According to r2SCAN+rVV10, hexagonal Sc2AlO (scandium aluminum oxide) (P6_3/mmc) has a formation energy of -1.83 eV per atom.
According to r2SCAN+SOC, tetragonal AgCuMgSiSe4 (I-4) has a formation energy of -0.62 eV per atom.
According to HSE06, K2NaH2F (Cmcm) (remark: doubtful: it includes the strain energy of another functional's geometry) has a formation energy of -1.05 eV per atom.
At the r2SCAN+rVV10 level, trigonal SnNbSSe3 (P3m1) shows a formation energy of -0.59 eV per atom.
According to PBEsol, Ti3Zn2Ga (P4/mmm) has a formation energy of -0.33 eV per atom.
According to vdW-DF3-opt1, tetragonal intermetallic W2RuIr (I4/mmm) has a formation energy of -0.14 eV per atom.
According to LDA, tetragonal Hf2TiN3 (hafnium titanium nitride) (I4/mmm) has a formation energy of -2.19 eV per atom.
At the LDA level, rhombohedral In2S2Se (R-3m) shows a formation energy of -0.59 eV per atom.
At the PET-OMAD-S (machine-learned potential) level, LiZr3 (P63/mmc) shows a formation energy of 0.18 eV per atom.
At the SevenNet-l3i5 (machine-learned potential) level, orthorhombic Si5C (Imm2) (remark: doubtful: it relaxed to a cell whose proportions differ from the given one's by over 8%) shows a formation energy of 0.13 eV per atom.
According to OFR2, tetragonal intermetallic CdLaZnIn2 (I-4m2) has a formation energy of -0.39 eV per atom.
According to SOGGA, Ti2Ni3 (C2/m) has a formation energy of -0.38 eV per atom.
Experiment gives TiB (Pnma) a formation enthalpy of -160.25 kJ/mol (298 K). According to MACE-MPA-0 (machine-learned potential), tetragonal TiB (titanium boride) (I4_1/amd) has a formation energy of -0.86 eV per atom.
According to AM05, tetragonal ZnGa2Se4 (zinc gallium selenide) (P-42m) has a formation energy of -0.62 eV per atom.
At the optB88-vdW level, cubic ScRhS (scandium rhodium sulfide) (F-43m) shows a formation energy of -1.20 eV per atom.
According to r2SCAN+rVV10, monoclinic Hg3Cd3Se2S4 (Cm) has a formation energy of -0.51 eV per atom.